| Compound | Symmetry | System | Theory | Remark | Result |
|---|---|---|---|---|---|
| PtPbSeTe | Pmn21, No. 31 | - | rVV10 | without LO-TO splitting | maximum zone-center phonon frequency (no LO-TO splitting) 201 cm⁻¹ |
| Pb3SnSeTe3 | P4/mmm | - | LDA | - | calculated E_gap 0.00 eV |
| Mg2Al2S3Te2 | P-3m1 | -2.4% biaxial strain in the (0001) plane, other dimensions held | optB86b-vdW | - | ΔE vs. the undeformed cell 10.85 meV per atom; average in-plane normal stress (+ tensile, − compressive) -3.113 GPa |
| ZrOTe | P4/nmm, No. 129 | - | PBEsol | doubtful | κ_L along the c axis at 300 K 1.316 W/m·K |
| WIr | P4/nmm, No. 129 | - | MS1 | - | formation energy per atom -0.12 eV/atom |
| Sr2SnPbO6 | Cm | - | PBEsol | - | formation energy per atom -1.98 eV/atom |
| ZrWS3Te | P3m1, No. 156 | - | r2SCAN+rVV10 | - | crystal density 6.234 g/cc; mean nearest-neighbour (NN) spacing 2.545 Å; cell parameter a 3.499 Å; c 12.53 Å; average W-site bond length (6 nearest neighbors) 2.461 Å |
| quaternary Heusler MnCoNiSn | - | ε_biax = +1% in the (001) plane | PBEsol | - | cell volume per atom 13.1 A^3/atom |
| Rb2I2BrCl | Cm | - | HSE06 | - | calculated minimum direct band gap 3.014 eV |
| ErNbAl4 | F-43m, No. 216 | - | PBEsol+U | - | magnetic moment per atom 0.50 μ_B/atom |
| Ti6HfNb2In3 | Cmmm, No. 65 | ε_biax = +1.2% in the (001) plane | HSE06 | - | cell volume per atom 18.9 A^3/atom |
| SrCaZnBi2 | Cmc21, No. 36 | - | HSE06 | - | calculated E_gap 0.39 eV |
| W3TiC4 | Pmm2, No. 25 | - | r2SCAN | - | crystal density 12.84 g/cc; mean nearest-neighbour (NN) spacing 2.178 Å; cell parameter a 2.923 Å; b-axis lattice constant 5.627 Å; c 5.092 Å; average Ti-site bond length (6 nearest neighbors) 2.228 Å |
| TaWMoP3 | R3, No. 146 | - | r2SCAN | - | average DOS within approximately ±0.2 eV of the Fermi level 0.478 states/eV per atom |
| TlHSe | P-1 | - | PET-MAD-S 1.6+D3(BJ) (machine-learned potential) | - | formation energy per atom -0.13 eV/atom |
| t-selenium | - | ε_biax = +1.5% in the (0001) plane | r2SCAN+D3(BJ) | - | out-of-plane strain normal to (0001) -0.616 % |